First-principles data

r2SCAN+rVV10 shifted to the HSE06 gap gives C12H16K2MgN12O16 (C2/m) an onset of direct absorption at 1 per μm of 6.34 eV, a calculated onset above band gap of 0.21 eV, an onset of direct absorption at 10 per μm of 6.47 eV, a direct absorption at 589 nm of 0.00 per μm and an efficiency of an ideal solar cell 0.5 μm thick by direct absorption of 0.0 %.
r2SCAN+rVV10 shifted to the HSE06 gap gives Ba3BiCl3O3 (Pnma) an onset of direct absorption at 1 per μm of 5.15 eV, a calculated onset above band gap of 0.01 eV, an onset of direct absorption at 10 per μm of 5.17 eV, a direct absorption at 589 nm of 0.00 per μm and an efficiency of an ideal solar cell 0.5 μm thick by direct absorption of 0.0 %.
r2SCAN shifted to the HSE06 gap + SOC predicts that TlPF6 (R-3m) has an onset of direct absorption at 1 per μm of 7.08 eV, a calculated onset above band gap of 0.29 eV, an onset of direct absorption at 10 per μm of 7.12 eV, a direct absorption at 589 nm of 0.00 per μm and an efficiency of an ideal solar cell 0.5 μm thick by direct absorption of 0.0 %.
r2SCAN shifted to the HSE06 gap gives lithium bisulfide (LiSH) (Pmc2_1) an onset of direct absorption at 1 per μm of 4.89 eV, a calculated onset above band gap of 0.20 eV, an onset of direct absorption at 10 per μm of 6.54 eV, a direct absorption at 589 nm of 0.00 per μm and an efficiency of an ideal solar cell 0.5 μm thick by direct absorption of 0.0 %.
r2SCAN+rVV10 shifted to the HSE06 gap gives CsAgSrBr4 (P21/m) an onset of direct absorption at 1 per μm of 4.45 eV, a calculated onset above band gap of 0.28 eV, an onset of direct absorption at 10 per μm of 5.44 eV, a direct absorption at 589 nm of 0.00 per μm and an efficiency of an ideal solar cell 0.5 μm thick by direct absorption of 0.0 %.
r2SCAN shifted to the HSE06 gap predicts that InO3Sb (R3m) has an onset of direct absorption at 1 per μm of 4.96 eV, a calculated onset above band gap of 0.77 eV, an onset of direct absorption at 10 per μm of 5.05 eV, a direct absorption at 589 nm of 0.00 per μm and an efficiency of an ideal solar cell 0.5 μm thick by direct absorption of 0.0 %.
r2SCAN shifted to the HSE06 gap predicts that F6K3Na (C2/c) has an onset of direct absorption at 1 per μm of 2.78 eV, a calculated onset above band gap of 0.01 eV, an onset of direct absorption at 10 per μm of 2.78 eV, a direct absorption at 589 nm of 0.00 per μm and an efficiency of an ideal solar cell 0.5 μm thick by direct absorption of 5.5 %.
r2SCAN+U shifted to the HSE06 gap predicts that CrO5TiY (Pbam) has an onset of direct absorption at 1 per μm of 4.21 eV, a calculated onset above band gap of 0.21 eV, an onset of direct absorption at 10 per μm of 4.51 eV, a direct absorption at 589 nm of 0.00 per μm and an efficiency of an ideal solar cell 0.5 μm thick by direct absorption of 0.0 %.
r2SCAN shifted to the HSE06 gap predicts that Hf15O32Si (P1) has an onset of direct absorption at 1 per μm of 5.97 eV, a calculated onset above band gap of 0.11 eV, an onset of direct absorption at 10 per μm of 6.64 eV, a direct absorption at 589 nm of 0.00 per μm and an efficiency of an ideal solar cell 0.5 μm thick by direct absorption of 0.0 %.
r2SCAN+rVV10 shifted to the HSE06 gap predicts that C3H7NO4 (Pna2_1) has an onset of direct absorption at 1 per μm of 5.00 eV, a calculated onset above band gap of 0.08 eV, an onset of direct absorption at 10 per μm of 5.08 eV, a direct absorption at 589 nm of 0.00 per μm and an efficiency of an ideal solar cell 0.5 μm thick by direct absorption of 0.0 %.
r2SCAN+rVV10 shifted to the HSE06 gap predicts that C14H28N2O6 (P-1) has an onset of direct absorption at 1 per μm of 6.85 eV, a calculated onset above band gap of 0.04 eV, an onset of direct absorption at 10 per μm of 7.65 eV, a direct absorption at 589 nm of 0.00 per μm and an efficiency of an ideal solar cell 0.5 μm thick by direct absorption of 0.0 %.
r2SCAN+U+rVV10 shifted to the HSE06 gap predicts that PbMgMnCl6 (P-31c) has an onset of direct absorption at 1 per μm of 4.78 eV, a calculated onset above band gap of 0.07 eV, an onset of direct absorption at 10 per μm of 4.98 eV, a direct absorption at 589 nm of 0.00 per μm and an efficiency of an ideal solar cell 0.5 μm thick by direct absorption of 0.0 %.
r2SCAN+U shifted to the HSE06 gap predicts that Ca3Mn2O14Si4 (C2/c) has an onset of direct absorption at 1 per μm of 4.07 eV, a calculated onset above band gap of 0.29 eV, an onset of direct absorption at 10 per μm of 4.95 eV, a direct absorption at 589 nm of 0.00 per μm and an efficiency of an ideal solar cell 0.5 μm thick by direct absorption of 0.1 %.
r2SCAN shifted to the HSE06 gap predicts that wurtz-stannite CdGeLi2O4 has an onset of direct absorption at 1 per μm of 4.35 eV, a calculated onset above band gap of 0.17 eV, an onset of direct absorption at 10 per μm of 4.87 eV, a direct absorption at 589 nm of 0.00 per μm and an efficiency of an ideal solar cell 0.5 μm thick by direct absorption of 0.0 %.
r2SCAN+rVV10 shifted to the HSE06 gap gives Cl6Cs2NaPu (I4/m) an onset of direct absorption at 1 per μm of 4.03 eV, a calculated onset above band gap of 0.31 eV, an onset of direct absorption at 10 per μm of 6.27 eV, a direct absorption at 589 nm of 0.00 per μm and an efficiency of an ideal solar cell 0.5 μm thick by direct absorption of 0.0 %.
r2SCAN+rVV10 shifted to the HSE06 gap predicts that Rb3NpCl7 (Cm) has an onset of direct absorption at 1 per μm of 3.02 eV, a calculated onset above band gap of 0.06 eV, an onset of direct absorption at 10 per μm of 4.53 eV, a direct absorption at 589 nm of 0.00 per μm and an efficiency of an ideal solar cell 0.5 μm thick by direct absorption of 3.6 %.